Simulation summary

compound & space group & theory & result & experiment \\
\hline
LiBiSe3 & R-3c & DFT-PBEsol & calculated density 6.251 g cm⁻³; ⟨d$_{NN}$⟩ 2.529 angstrom; cell parameter a 7.702 angstrom; cell parameter along the c axis 14.05 angstrom; mean bond length between the Se site and its 3 nearest neighbours 2.735 angstrom & - \\
SnZn2SeTe2 & P-3m1 & DFT-r2SCAN & calculated density 6.615 g cm⁻³; ⟨d$_{NN}$⟩ 2.854 angstrom; cell parameter a 4.093 angstrom; cell parameter along the c axis 10.10 angstrom; mean bond length between the Zn site and its 6 nearest neighbours 2.817 angstrom & - \\
T1-phase NaNbO$_3$ & Cmcm, No. 63 & DFT-PBE & calculated density 4.476 g cm⁻³; ⟨d$_{NN}$⟩ 2.097 angstrom; cell parameter a 7.814 angstrom; cell parameter along the b axis 7.890 angstrom; cell parameter along the c axis 7.891 angstrom; minimum pair distance r$_{min}$ around Nb sites 1.995 angstrom & NaNbO3 (orthorhombic, Pbcm): density = 4.55 g/cm³ \\
orthorhombic Ga$_4$S$_3$Te$_3$ & Immm, No. 71 & DFT (LDA) & calculated density 5.987 g cm⁻³; ⟨d$_{NN}$⟩ 2.603 angstrom; cell parameter a 3.726 angstrom; cell parameter along the b axis 5.604 angstrom; cell parameter along the c axis 20.14 angstrom; mean bond length between the Ga site and its 6 nearest neighbours 2.738 angstrom & - \\
BaPbHf2O6 & Amm2 & DFT-PBEsol & calculated density 9.328 g cm⁻³; ⟨d$_{NN}$⟩ 2.174 angstrom; cell parameter a 4.129 angstrom; cell parameter along the b axis 8.294 angstrom; cell parameter along the c axis 8.292 angstrom; mean bond length between the Ba site and its 8 nearest neighbours 2.874 angstrom & - \\
tetragonal Sn$_2$SSe & P4/mmm, No. 123 & DFT-PBEsol & calculated density 5.790 g cm⁻³; ⟨d$_{NN}$⟩ 2.921 angstrom; cell parameter a 4.136 angstrom; cell parameter along the c axis 5.842 angstrom; minimum pair distance r$_{min}$ around Sn sites 2.921 angstrom & - \\
orthorhombic SnO$_2$ & Pbca, No. 61 & DFT-PBEsol & calculated density 6.552 g cm⁻³; ⟨d$_{NN}$⟩ 2.053 angstrom; cell parameter a 5.496 angstrom; cell parameter along the b axis 9.658 angstrom; cell parameter along the c axis 5.756 angstrom; mean bond length between the Sn site and its 6 nearest neighbours 2.070 angstrom & SnO2 (cassiterite, P42/mnm): density = 6.99 g/cm³ (gem-quality mineral) \\
cubic LiAg$_2$Ga & Fm-3m, No. 225 & DFT-PBE & calculated density 7.489 g cm⁻³; ⟨d$_{NN}$⟩ 2.761 angstrom; cell parameter a 6.377 angstrom; mean bond length between the Ga site and its 8 nearest neighbours 2.761 angstrom & - \\